| Crystal | Symmetry | Case | Functional | Remark | Result |
|---|---|---|---|---|---|
| ZrSnSe4 | - | neutral Se vacancy (site 1 of 3) in a sheet, 36-atom cell, from the pure elements | PBEsol | doubtful | defect formation energy 2.09 eV |
| Ag3Al4 | R3, No. 146 | - | PBEsol | - | D(E) averaged from about 0.4 eV below to about 0.4 eV above EF 0.330 states/eV per atom |